Simulation summary

With DFT-HSE06, we obtain for Si dangling bond with mixed Ge/O/Si backbonding near the interface of a HfO<sub>2</sub>/SiO<sub>2</sub> stack on Si<sub>0.5</sub>Ge<sub>0.5</sub>(001) pseudomorphic to Si (0.4 Å into the Si0.5Ge0.5 from interface 4, the lower (001) face of Si0.5Ge0.5 against SiO2, total charge 0, reaction: Si• + H2 → Si-H + H) (remark: one path at one site in one model; the released atom ends up bonded, not free; this method missed its lab check) an E<sub>IS</sub> − E(DB⁰) − E(H<sub>2</sub>, gas) of -0.11 eV, an apparent activation energy relative to the separated neutral dangling bond and gas-phase H<sub>2</sub> of 0.89 eV and a reaction energy ΔE<sub>r</sub> with non-interacting reactants and non-interacting products of 0.89 eV.
Calculations on an N dangling bond (backed by two Si) near the interface of Si3N4 on the polar faces of GaN (5.2 Å into the amorphous Si3N4 from interface 1, the Ga face, (0001), of GaN against Si3N4, total charge 0, reaction: N• + H2 → N-H + H) with HISS (remark: one path at one site in one model; not checked against measurements) yield an E<sub>IS</sub> − E(DB⁰) − E(H<sub>2</sub>, gas) of 0.41 eV, an apparent activation energy relative to the separated neutral dangling bond and gas-phase H<sub>2</sub> of 1.16 eV, a formation energy of the final state from the neutral dangling bond and gas-phase H<sub>2</sub> of 0.20 eV and a reaction energy ΔE<sub>r</sub> with non-interacting reactants and non-interacting products of 0.03 eV.
Calculations on an N dangling bond bonded to three Ga in the HfO<sub>2</sub>/GaN(0001) interfacial region (1.1 Å into the GaN from interface 2, the N face, (000-1), of GaN against HfO2, total charge 0, reaction: N• + H2 → N-H + H) with r2SCAN+rVV10 (remark: one path at one site in one model; the start is hardly a minimum; the released atom ends up bonded, not free; not checked against measurements) yield an E<sub>IS</sub> − E(DB⁰) − E(H<sub>2</sub>, gas) of 0.57 eV.
Calculations on a •Si≡C_3 centre near the polar-face 4H-SiC/SiO<sub>2</sub> interface (0.8 Å into the 4H-SiC from interface 1, the Si face, (0001), of 4H-SiC against SiO2, total charge 0, reaction: Si• + H2 → Si-H + H) with LC-ωPBE (remark: one path at one site in one model; the released atom ends up bonded, not free; the same calculation in HSE06 missed its lab check) yield an E<sub>IS</sub> − E(DB⁰) − E(H<sub>2</sub>, gas) of 0.11 eV, an apparent activation energy relative to the separated neutral dangling bond and gas-phase H<sub>2</sub> of 1.18 eV, a formation energy of the final state from the neutral dangling bond and gas-phase H<sub>2</sub> of -1.30 eV and a reaction energy ΔE<sub>r</sub> with non-interacting reactants and non-interacting products of 0.81 eV.
With DFT-HSE06, we obtain for a Si dangling bond back-bonded to three O atoms near the Si(001)/SiO<sub>2</sub> interface, model 4 (3.8 Å into the amorphous SiO2 from interface 1, total charge 0, reaction: Si• + H2 → Si-H + H) (remark: one path at one site in one model; this method missed its lab check) an E<sub>IS</sub> − E(DB⁰) − E(H<sub>2</sub>, gas) of 0.15 eV, an apparent activation energy relative to the separated neutral dangling bond and gas-phase H<sub>2</sub> of 0.56 eV, a formation energy of the final state from the neutral dangling bond and gas-phase H<sub>2</sub> of 0.40 eV and a reaction energy ΔE<sub>r</sub> with non-interacting reactants and non-interacting products of 0.26 eV.
With r2SCAN+rVV10, we obtain for a threefold-coordinated Ga atom with one dangling bond and three As neighbours, near the interface between HfO<sub>2</sub> and GaAs(110) (1.0 Å into the GaAs from interface 2, the lower (110) face of GaAs against HfO2, total charge 0, reaction: Ga• + H2 → Ga-H + H) (remark: one path at one site in one model; the released atom ends up bonded, not free; not checked against measurements) an E<sub>IS</sub> − E(DB⁰) − E(H<sub>2</sub>, gas) of 0.19 eV, an apparent activation energy relative to the separated neutral dangling bond and gas-phase H<sub>2</sub> of 0.72 eV, a formation energy of the final state from the neutral dangling bond and gas-phase H<sub>2</sub> of 0.16 eV and a reaction energy ΔE<sub>r</sub> with non-interacting reactants and non-interacting products of 1.54 eV.
With LC-ωPBE, we obtain for a C dangling bond (backed by three C) near the interface of SiO2 on diamond(111) (0.7 Å into the diamond from interface 1, total charge 0, reaction: C• + H2 → C-H + H) (remark: one path at one site in one model; not checked against measurements) an E<sub>IS</sub> − E(DB⁰) − E(H<sub>2</sub>, gas) of 0.08 eV, an apparent activation energy relative to the separated neutral dangling bond and gas-phase H<sub>2</sub> of 0.74 eV, a formation energy of the final state from the neutral dangling bond and gas-phase H<sub>2</sub> of 0.00 eV and a reaction energy ΔE<sub>r</sub> with non-interacting reactants and non-interacting products of -0.05 eV.
Calculations on a Si dangling bond (backed by three C) near the interface of Al2O3 on 4H-SiC(0001) (0.8 Å into the 4H-SiC from interface 1, the Si face, (0001), of 4H-SiC against Al2O3, total charge 0, reaction: Si• + H2 → Si-H + H) with DFT-r2SCAN (remark: one path at one site in one model; the same calculation in HSE06 missed its lab check) yield an E<sub>IS</sub> − E(DB⁰) − E(H<sub>2</sub>, gas) of 0.17 eV, an apparent activation energy relative to the separated neutral dangling bond and gas-phase H<sub>2</sub> of 0.70 eV, a formation energy of the final state from the neutral dangling bond and gas-phase H<sub>2</sub> of 0.61 eV and a reaction energy ΔE<sub>r</sub> with non-interacting reactants and non-interacting products of 0.74 eV.